{"compound": "HfPdMnGa", "space_group": "F-43m", "method": "PBEsol", "bulk elastic modulus [GPa]": 181}
{"compound": "TiV4Mo", "space_group": "F-43m", "method": "PET-OMat-S (machine-learned potential)", "bulk elastic modulus [GPa]": 172}